{"formula": "RhPt2Al4", "sg": "R-3m", "xc": "r2SCAN", "density of states within about 0.2 eV of the Fermi level [states/eV per atom]": 0.131}
{"formula": "C2Cr3", "sg": "R-3c, no. 167", "case": "(0001) slab, t_film = 9.1 Å", "xc": "r2SCAN", "surface energy [J/m²]": 2.87}